DFT results

| Crystal | Symmetry | Method | Result |
|---|---|---|---|
| ScMoO₄ | #2 | DFT-r2SCAN | mass density 4.95 g/cm^3; energy above the lowest-energy combination of other phases 51 meV per atom; cohesive energy 6.31 eV/atom |
| Ca₃SbN | #221 | HSE06, with r2SCAN's spin-orbit correction | computed absorber energy bandgap (Eg) in the photodiode 1.00 eV |
| Y₃GaTe₂ | #12 | DFT-HSE06 | computed E_gap 0.00 eV |
| Ta4N5 | I4/m | r2SCAN, harmonic | softest optical mode frequency at the Γ point (r2SCAN, negative for an unstable mode) 107 cm-1; maximum Γ-point phonon frequency ω_max (r²SCAN, no non-analytic term correction) 692 cm-1; r2SCAN frequency of the softest cell-doubling mode (imaginary shown as negative) 79 cm-1; frequency of the leading phonon instability in r²SCAN (negative, 0 if no mode is unstable) 0 cm-1; maximum phonon wavenumber at the r2SCAN level 718 cm-1; avg. phonon freq. (DFT, r2SCAN) 371 cm-1 |
| NbS (niobium(II) sulfide) | #187 | DFT-r2SCAN | lowest principal plasma energy 5.50 eV; principal plasma energy ratio ħω_p,mid/ħω_p,max 0.77; integrated solar absorptance A_sol of an optically flat surface 43 %; T_vis (daylight, 10 nm thick film) 34 %; localised surface plasmon Q factor (−ε1/ε2) for 633 nm light 0.00; R(633 nm) 31 % |
| V₃Fe₃C | #227 | DFT-r2SCAN | shear modulus G 112 GPa; Young's modulus of elasticity 281 GPa |
| double perovskite La₂ZnIrO₆ | - | r2SCAN with the gap of HSE06, with independent particles | film extinction coefficient at 193 nm 0.98; refractive index n of the film at 193 nm 2.69; thickness for OD 3 at 193 nm 104 nm |
| LiRuIn₂ | #225 | r2SCAN+rVV10 | bulk modulus B 111 GPa |